- hexagonal titanium monosulphide (space group P63/mmc): MS-PBEl ΔEf -1.38 eV per atom; vs experimental value: formation enthalpy -65 kcal/mol (298 K)